MgRuRhSn in F-43m
functional: r2SCAN
permittivity at 633 nm (ε1): 2.1
permittivity at 633 nm (ε2): 16

Ag4AuPd5 in #123
functional: r2SCAN
permittivity at 633 nm (ε1): -6.3
permittivity at 633 nm (ε2): 14

Ca5Ge5Si2 in #12
functional: r2SCAN
permittivity at 633 nm (ε1): 6.1
permittivity at 633 nm (ε2): 19

Bi2Ce4Fe in #139
functional: r²SCAN+rVV10
permittivity at 633 nm (ε1): 12
permittivity at 633 nm (ε2): 15

Ca2Ge4PdRh3 in #115
functional: r2SCAN
permittivity at 633 nm (ε1): -9.7
permittivity at 633 nm (ε2): 8.6

NiAgZn2 in R-3m
functional: r2SCAN
permittivity at 633 nm (ε1): -4.9
permittivity at 633 nm (ε2): 12

BaGa2Sn2 in #139
functional: r2SCAN
permittivity at 633 nm (ε1): 2.5
permittivity at 633 nm (ε2): 28

BLaRh4 in #191
functional: r2SCAN
permittivity at 633 nm (ε1): -2.7
permittivity at 633 nm (ε2): 28

CsCl-type SbY
functional: r²SCAN+rVV10
permittivity at 633 nm (ε1): 8.9
permittivity at 633 nm (ε2): 8.3

Ga5Pt in #140
functional: r2SCAN
permittivity at 633 nm (ε1): 3.5
permittivity at 633 nm (ε2): 43

BaIn5Pt in #123
functional: r2SCAN
permittivity at 633 nm (ε1): -15
permittivity at 633 nm (ε2): 19

Ga2NiRhY in #119
functional: r2SCAN
permittivity at 633 nm (ε1): -5.4
permittivity at 633 nm (ε2): 16

Ge2IrPt in #26
functional: r2SCAN
permittivity at 633 nm (ε1): 12
permittivity at 633 nm (ε2): 18

PtRhZr in #194
functional: r2SCAN
permittivity at 633 nm (ε1): 13
permittivity at 633 nm (ε2): 30

Y4SiTe3 in Cmmm
functional: r²SCAN+rVV10
permittivity at 633 nm (ε1): 5.3
permittivity at 633 nm (ε2): 7.9

AlAu2Ca2Mg3 in #8
functional: r2SCAN
permittivity at 633 nm (ε1): -8.2
permittivity at 633 nm (ε2): 14